First-principles data

When an ultrathin sheet of InSbTe3 [Pnma] (3 layers thick) is calculated with LDA, the theoretical energy gap is 0.42 eV.
When La3Ba3As2PSe3 [Cm] is calculated with HSE06, the K_0 is 51 GPa.
When ordered MgS0.5Se0.5 (100) [Pmmn] (film 9.4 angstroms in thickness) is calculated with PET-OMAD-S (machine-learned potential), the surface energy per unit area is 0.91 J/m^2.
We ran r²SCAN+rVV10 on Bi-site Mn (Mn_Bi) in Bi2O2Te [I4/mmm] (1 out of 10) and found that its total magnetic moment per cell is 4 μB and its largest atomic spin magnetic moment is 3.361 μB.